Formula & Symmetry & Case & experimental value & Method & Remark & E$_{surf}$ [J/m²] \\
\hline
1T-RhTe$_2$ & No. 164 & (10-10) slab, film 13.5 angstroms in thickness & - & PBEsol & - & 0.83 \\
Al$_2$As$_5$GaIn$_2$ & No. 160 & (11-20) slab, film 4.1 angstroms in thickness & - & PBEsol+D3(BJ) & doubtful: it includes the strain energy of another functional's geometry & 0.79 \\
NbO$_5$V & No. 31 & (100) slab, film 3.7 angstroms in thickness & - & LAK & doubtful: it includes the strain energy of another functional's geometry & 0.63 \\
omega-phase Ti & - & (11-20) slab, film 11.3 angstroms in thickness & Ti (P63/mmc): mean surface energy = 1.7 J/m² & PET-OMat-S (machine-learned potential) & - & 1.84 \\
cubic AlAs & - & (110) slab, film 10.1 angstroms in thickness & - & SevenNet-0+D3(BJ) (machine-learned potential) & - & 0.85 \\
LiNbO3-type LiO$_3$Ta & - & (11-20) slab, film 5.1 angstroms in thickness & - & PBE & doubtful: it includes the strain energy of another functional's geometry & 0.95 \\
B$_4$MoNb & No. 191 & (11-20) slab, film 6.2 angstroms in thickness & - & PBEsol & - & 2.64 \\
GaInN$_2$ & No. 156 & (11-20) slab, film 5.1 angstroms in thickness & - & PBE & - & 1.31 \\